According to HSE, Ge substituting for Sb in HgSbP in P3m1 (1 in 9) has a D(E) averaged from about 0.4 eV below to about 0.4 eV above EF of 0.261 states/eV per atom. At the GGA-PBEsol level, a neutral N interstitial defect in monoclinic CaFe4Al8 in C2/m (26-atom supercell) shows a D(E) averaged from about 0.4 eV below to about 0.4 eV above EF of 0.575 states/eV per atom, a spin polarization near the Fermi level of -17.49 %, a total spin magnetic moment of the cell of 9.696 μ_B and a max. atomic spin moment ms of 1.387 μ_B. At the HSE level, LiBa4Ru3O12 in Im-3m (remark: not the ground state) shows a D(E) averaged from about 0.4 eV below to about 0.4 eV above EF of 0.018 states/eV per atom. According to r²SCAN, a neutral O interstitial in MgHf4In5 in P4/mmm (40-atom cell) has a D(E) averaged from about 0.4 eV below to about 0.4 eV above EF of 0.480 states/eV per atom. According to HSE, trigonal Sr2Ni4GeSi in P-3m1 has a D(E) averaged from about 0.4 eV below to about 0.4 eV above EF of 0.429 states/eV per atom. According to GGA-PBEsol, a neutral Sc-on-Sn antisite in Sc10Sn3Sb3 in P-62m (32-atom cell) has a D(E) averaged from about 0.4 eV below to about 0.4 eV above EF of 0.986 states/eV per atom. According to r2SCAN+SOC, a neutral C interstitial defect in hexagonal SrZnSi in P6_3/mmc (24-atom supercell) (remark: doubtful: the average over energy may be far from the value at the Fermi level itself, and can even change the other way) has a D(E) averaged from about 0.4 eV below to about 0.4 eV above EF of 0.246 states/eV per atom. According to r²SCAN, cubic RhAuCu4 in F-43m has a D(E) averaged from about 0.4 eV below to about 0.4 eV above EF of 0.426 states/eV per atom. At the r2SCAN+SOC level, a neutral vacant Al site (next to 13 Cu and 1 Ru) in trigonal RuCu8Al3 in P3m1 (48-atom supercell) shows a D(E) averaged from about 0.4 eV below to about 0.4 eV above EF of 0.336 states/eV per atom. According to HSE, a neutral vacant In site in hexagonal Mg3Ir2RhIn3 in P-62m (27-atom supercell) has a D(E) averaged from about 0.4 eV below to about 0.4 eV above EF of 0.330 states/eV per atom. At the SOGGA level, Cu replacing Co in cubic Laves phase TiCo2 (substituted fraction x = 1/16) shows a D(E) averaged from about 0.4 eV below to about 0.4 eV above EF of 1.372 states/eV per atom. According to SCAN+rVV10, a neutral native Bi interstitial in tetragonal Ca2BiAs in P4/mmm (32-atom supercell) has a D(E) averaged from about 0.4 eV below to about 0.4 eV above EF of 0.447 states/eV per atom.